According to r²SCAN, PbSb2S4 (#166) has a r2SCAN electronic dielectric constant of 15.09.
According to r²SCAN, K2PtAs2 (Cmcm) has a r2SCAN electronic dielectric constant of 8.19.
According to r²SCAN, GaAsO4 (I-4) has a r2SCAN electronic dielectric constant of 2.59.
At the r²SCAN level, KBrCl2 (Pa-3) shows a r2SCAN electronic dielectric constant of 3.05.
According to r²SCAN, langasite-type La3Ga5SnO14 has a r2SCAN electronic dielectric constant of 3.80.
According to r²SCAN, KNa2BP2 (#12) has a r2SCAN electronic dielectric constant of 4.30.
According to r²SCAN, HfSe2 (R-3m) has a r2SCAN electronic dielectric constant of 8.78. Experimentally, HfSe2 (CdI2 type, P-3m1) has an electronic permittivity of 8.05 (in the basal plane, 298 K, infrared reflectance).
At the r²SCAN level, ordered As2Te1.5S1.5 (#4) shows a r2SCAN electronic dielectric constant of 10.67.
At the r²SCAN level, TlHClF (Ima2) shows a r2SCAN electronic dielectric constant of 3.21.
At the r²SCAN level, Ag2Te (Cmcm) shows a r2SCAN electronic dielectric constant of 8.83. In the lab, Ag2Te (α, monoclinic, P21/c) shows an electronic permittivity of 16.
According to r²SCAN, ordered Na0.5Li0.5N3 (#12) has a r2SCAN electronic dielectric constant of 2.57.
At the r²SCAN level, lead fluoride (PbF2) (#164) shows a r2SCAN electronic dielectric constant of 3.44. Measurements on PbF2 (phase not stated) find an electronic permittivity of 3.08.